{"formula": "BiGaAu5", "sg": "P4/mmm, tetragonal", "xc": "DFT (r2SCAN)", "intraband plasma frequency [eV]": 6.08, "square root of the mean-square Fermi velocity [×10⁵ m/s]": 8.84, "ρ_0λ product [×10⁻¹⁶ Ω m²]": 12.3, "lowest plasma frequency ω_p [eV]": 5.54, "plasma frequency along the direction where it is highest [eV]": 6.34, "resistivity × MFP along the best axis [×10⁻¹⁶ Ω m²]": 11.5}
{"formula": "BaPt2P2", "sg": "I4/mmm", "xc": "DFT (r2SCAN)", "intraband plasma frequency [eV]": 4.86, "square root of the mean-square Fermi velocity [×10⁵ m/s]": 6.22, "ρ_0λ product [×10⁻¹⁶ Ω m²]": 15.0, "lowest plasma frequency ω_p [eV]": 3.87, "plasma frequency along the direction where it is highest [eV]": 5.29, "resistivity × MFP along the best axis [×10⁻¹⁶ Ω m²]": 13.7}
{"formula": "V2MoAu", "sg": "P4/nmm", "xc": "DFT (r2SCAN)", "intraband plasma frequency [eV]": 3.30, "square root of the mean-square Fermi velocity [×10⁵ m/s]": 3.18, "ρ_0λ product [×10⁻¹⁶ Ω m²]": 16.8, "lowest plasma frequency ω_p [eV]": 3.23, "plasma frequency along the direction where it is highest [eV]": 3.33, "resistivity × MFP along the best axis [×10⁻¹⁶ Ω m²]": 15.4}
{"formula": "YbCmTe3", "sg": "Cmcm", "xc": "r2SCAN+rVV10", "intraband plasma frequency [eV]": 1.50, "square root of the mean-square Fermi velocity [×10⁵ m/s]": 1.62, "ρ_0λ product [×10⁻¹⁶ Ω m²]": 54.0, "lowest plasma frequency ω_p [eV]": 1.40, "plasma frequency along the direction where it is highest [eV]": 1.64, "resistivity × MFP along the best axis [×10⁻¹⁶ Ω m²]": 40.0}
{"formula": "Pd2SrGe2", "sg": "I4/mmm, tetragonal", "xc": "DFT (r2SCAN)", "intraband plasma frequency [eV]": 5.31, "square root of the mean-square Fermi velocity [×10⁵ m/s]": 6.35, "ρ_0λ product [×10⁻¹⁶ Ω m²]": 11.5, "lowest plasma frequency ω_p [eV]": 5.25, "plasma frequency along the direction where it is highest [eV]": 5.45, "resistivity × MFP along the best axis [×10⁻¹⁶ Ω m²]": 11.0}
{"formula": "Sc8Co2Sn", "sg": "C2/m", "xc": "DFT (r2SCAN)", "intraband plasma frequency [eV]": 1.44, "square root of the mean-square Fermi velocity [×10⁵ m/s]": 1.54, "ρ_0λ product [×10⁻¹⁶ Ω m²]": 39.9, "lowest plasma frequency ω_p [eV]": 1.02, "plasma frequency along the direction where it is highest [eV]": 1.76, "resistivity × MFP along the best axis [×10⁻¹⁶ Ω m²]": 27.3}
{"formula": "NiMnHf4P2", "sg": "Pm, monoclinic", "xc": "DFT (r2SCAN)", "intraband plasma frequency [eV]": 2.49, "square root of the mean-square Fermi velocity [×10⁵ m/s]": 3.16, "ρ_0λ product [×10⁻¹⁶ Ω m²]": 26.7, "lowest plasma frequency ω_p [eV]": 1.71, "plasma frequency along the direction where it is highest [eV]": 3.19, "resistivity × MFP along the best axis [×10⁻¹⁶ Ω m²]": 17.1}
{"formula": "AuNiSe2", "sg": "P63/mmc, hexagonal", "xc": "DFT (r2SCAN)", "intraband plasma frequency [eV]": 2.73, "square root of the mean-square Fermi velocity [×10⁵ m/s]": 4.54, "ρ_0λ product [×10⁻¹⁶ Ω m²]": 31.6, "lowest plasma frequency ω_p [eV]": 1.09, "plasma frequency along the direction where it is highest [eV]": 3.26, "resistivity × MFP along the best axis [×10⁻¹⁶ Ω m²]": 22.7}
{"formula": "ScYCTe", "sg": "P63mc, hexagonal", "xc": "DFT (r2SCAN)", "intraband plasma frequency [eV]": 2.03, "square root of the mean-square Fermi velocity [×10⁵ m/s]": 4.73, "ρ_0λ product [×10⁻¹⁶ Ω m²]": 60.4, "lowest plasma frequency ω_p [eV]": 1.37, "plasma frequency along the direction where it is highest [eV]": 2.29, "resistivity × MFP along the best axis [×10⁻¹⁶ Ω m²]": 48.9}
{"formula": "CuZr6O", "sg": "P-1, triclinic", "xc": "DFT (r2SCAN)", "intraband plasma frequency [eV]": 2.70, "square root of the mean-square Fermi velocity [×10⁵ m/s]": 2.62, "ρ_0λ product [×10⁻¹⁶ Ω m²]": 19.1, "lowest plasma frequency ω_p [eV]": 2.16, "plasma frequency along the direction where it is highest [eV]": 2.98, "resistivity × MFP along the best axis [×10⁻¹⁶ Ω m²]": 15.5}
{"formula": "Mg2IrCu", "sg": "P4/mmm", "xc": "DFT (r2SCAN)", "intraband plasma frequency [eV]": 5.45, "square root of the mean-square Fermi velocity [×10⁵ m/s]": 7.65, "ρ_0λ product [×10⁻¹⁶ Ω m²]": 13.4, "lowest plasma frequency ω_p [eV]": 5.37, "plasma frequency along the direction where it is highest [eV]": 5.61, "resistivity × MFP along the best axis [×10⁻¹⁶ Ω m²]": 12.6}
{"formula": "Zr2NiAl8", "sg": "P4/mmm", "xc": "DFT (r2SCAN)", "intraband plasma frequency [eV]": 4.44, "square root of the mean-square Fermi velocity [×10⁵ m/s]": 5.58, "ρ_0λ product [×10⁻¹⁶ Ω m²]": 15.5, "lowest plasma frequency ω_p [eV]": 3.38, "plasma frequency along the direction where it is highest [eV]": 4.89, "resistivity × MFP along the best axis [×10⁻¹⁶ Ω m²]": 13.7}
{"formula": "Cd3TlO4", "sg": "Pmn21, orthorhombic", "xc": "DFT (r2SCAN)", "intraband plasma frequency [eV]": 2.45, "square root of the mean-square Fermi velocity [×10⁵ m/s]": 4.10, "ρ_0λ product [×10⁻¹⁶ Ω m²]": 35.1, "lowest plasma frequency ω_p [eV]": 2.13, "plasma frequency along the direction where it is highest [eV]": 2.77, "resistivity × MFP along the best axis [×10⁻¹⁶ Ω m²]": 30.6}
{"formula": "Rh2Ti2La", "sg": "I4/mmm, tetragonal", "xc": "DFT (r2SCAN)", "intraband plasma frequency [eV]": 3.31, "square root of the mean-square Fermi velocity [×10⁵ m/s]": 3.09, "ρ_0λ product [×10⁻¹⁶ Ω m²]": 14.8, "lowest plasma frequency ω_p [eV]": 2.55, "plasma frequency along the direction where it is highest [eV]": 3.63, "resistivity × MFP along the best axis [×10⁻¹⁶ Ω m²]": 12.7}
{"formula": "AlZn2Pt2RhZr3", "sg": "Amm2, orthorhombic", "xc": "DFT (r2SCAN)", "intraband plasma frequency [eV]": 3.53, "square root of the mean-square Fermi velocity [×10⁵ m/s]": 3.77, "ρ_0λ product [×10⁻¹⁶ Ω m²]": 15.6, "lowest plasma frequency ω_p [eV]": 2.77, "plasma frequency along the direction where it is highest [eV]": 4.69, "resistivity × MFP along the best axis [×10⁻¹⁶ Ω m²]": 9.62}
{"formula": "Sc4CoSe", "sg": "Pnma", "xc": "DFT (r2SCAN)", "intraband plasma frequency [eV]": 1.60, "square root of the mean-square Fermi velocity [×10⁵ m/s]": 1.65, "ρ_0λ product [×10⁻¹⁶ Ω m²]": 35.5, "lowest plasma frequency ω_p [eV]": 0.80, "plasma frequency along the direction where it is highest [eV]": 2.46, "resistivity × MFP along the best axis [×10⁻¹⁶ Ω m²]": 16.0}